Cd2GeSe4 in Ama2 was studied in MACE-MPA-0 (machine-learned potential), where its transverse speed of sound in a polycrystal equals 1.350 km/s and its elastic Debye temperature equals 146.3 K. SbAsTe3 in P1 was studied in PET-OMat-S+D3(BJ) (machine-learned potential), where its transverse speed of sound in a polycrystal equals 1.465 km/s and its elastic Debye temperature equals 155.3 K. Within HSEsol, ZrFePd2 in I4/mmm is found to have a transverse speed of sound in a polycrystal of 2.597 km/s and an elastic Debye temperature of 347.2 K. Within GGA-PBEsol, SrCaV2O7 in C2 is found to have a transverse speed of sound in a polycrystal of 2.805 km/s and an elastic Debye temperature of 377.2 K. Ir5NiCr2 in I4/mmm was studied in GGA-PBEsol, where its transverse speed of sound in a polycrystal equals 3.394 km/s and its elastic Debye temperature equals 475.3 K. Within r²SCAN, Al4B3P7 in Imm2 (on the lattice of Al4B3As7) is found to have a transverse speed of sound in a polycrystal of 5.353 km/s and an elastic Debye temperature of 657.7 K. Ca2Ge4Se3S3 in P2/m was studied in GGA-PBEsol, where its transverse speed of sound in a polycrystal equals 3.077 km/s and its elastic Debye temperature equals 363.2 K. Mg3Ir4Fe in P4/mmm was studied in HSE, where its transverse speed of sound in a polycrystal equals 2.707 km/s and its elastic Debye temperature equals 369.7 K. Within r²SCAN, Au4RbFr3 in Pmmm is found to have a transverse speed of sound in a polycrystal of 1.002 km/s and an elastic Debye temperature of 97.44 K. TiZrHfN3 in P21/m was studied in PET-MAD-S 1.6 (machine-learned potential), where its transverse speed of sound in a polycrystal equals 3.938 km/s and its elastic Debye temperature equals 582.5 K. Within PET-OMAD-S (machine-learned potential), V4TaZr in I212121 is found to have a transverse speed of sound in a polycrystal of 1.631 km/s and an elastic Debye temperature of 222.4 K. NiMg3O4 in Cmmm was studied in r²SCAN, where its transverse speed of sound in a polycrystal equals 5.384 km/s and its elastic Debye temperature equals 845.1 K. CaAs4 in P21/c was studied in r²SCAN, where its transverse speed of sound in a polycrystal equals 2.121 km/s and its elastic Debye temperature equals 234.5 K. Zr3Sr2O8 in C2/m was studied in GGA-PBEsol, where its transverse speed of sound in a polycrystal equals 3.148 km/s and its elastic Debye temperature equals 424.2 K. ZnCo2Gd3 in P4/mmm (in the unit cell of Lu3Co2Zn) was studied in r²SCAN, where its transverse speed of sound in a polycrystal equals 2.130 km/s and its elastic Debye temperature equals 267.1 K. Within r²SCAN, GaRuCr in P3m1 is found to have a transverse speed of sound in a polycrystal of 3.191 km/s and an elastic Debye temperature of 442.7 K. Within GGA-PBEsol, Bi2YS4Cl in C2/m (on the lattice of Bi2InS4Cl) is found to have a transverse speed of sound in a polycrystal of 2.334 km/s and an elastic Debye temperature of 273.7 K. Within HSE, Ga2CoIr2FeHf2 in P-4m2 is found to have a transverse speed of sound in a polycrystal of 2.679 km/s and an elastic Debye temperature of 362.1 K. Within r²SCAN, Zn2CdMgSe2S2 in Cm is found to have a transverse speed of sound in a polycrystal of 2.274 km/s and an elastic Debye temperature of 265.8 K. Within r²SCAN, AlGa2As2P in P3m1 is found to have a transverse speed of sound in a polycrystal of 3.345 km/s and an elastic Debye temperature of 394.5 K. CaSrNI in P63mc was studied in GGA-PBEsol, where its transverse speed of sound in a polycrystal equals 2.583 km/s and its elastic Debye temperature equals 295.7 K. CaCoGe in C2/m (at 6 GPa) was studied in GGA-PBEsol, where its transverse speed of sound in a polycrystal equals 2.707 km/s and its elastic Debye temperature equals 346.4 K. Within r²SCAN, CuCo9WNb in R3m is found to have a transverse speed of sound in a polycrystal of 2.993 km/s and an elastic Debye temperature of 441.9 K. RhMn5 in P4/mmm was studied in r²SCAN, where its transverse speed of sound in a polycrystal equals 2.619 km/s and its elastic Debye temperature equals 350.6 K. Mn2In3 in P4/m was studied in GGA-PBEsol (remark: not the ground state), where its transverse speed of sound in a polycrystal equals 1.974 km/s and its elastic Debye temperature equals 251.1 K. Within r²SCAN, ScBi2S4Cl in C2/m is found to have a transverse speed of sound in a polycrystal of 1.955 km/s and an elastic Debye temperature of 224.2 K. Ca3BaSe4 in Cmmm was studied in GGA-PBEsol, where its transverse speed of sound in a polycrystal equals 2.637 km/s and its elastic Debye temperature equals 287.4 K. Within GGA-PBEsol, RhPt4CrP in P4/mmm is found to have a transverse speed of sound in a polycrystal of 2.386 km/s and an elastic Debye temperature of 326.9 K. MgZnHg2SeTe3 in Aem2 was studied in PET-OMat-S (machine-learned potential), where its transverse speed of sound in a polycrystal equals 1.598 km/s and its elastic Debye temperature equals 167.0 K. Ni9FeTi2 in P4/mmm was studied in r²SCAN, where its transverse speed of sound in a polycrystal equals 3.606 km/s and its elastic Debye temperature equals 534.3 K. CaUSi4 in Cm was studied in SevenNet-0 (machine-learned potential) (remark: not the ground state), where its transverse speed of sound in a polycrystal equals 2.088 km/s and its elastic Debye temperature equals 261.3 K. Within r²SCAN, CuTa in P4/nmm is found to have a transverse speed of sound in a polycrystal of 1.774 km/s and an elastic Debye temperature of 242.8 K.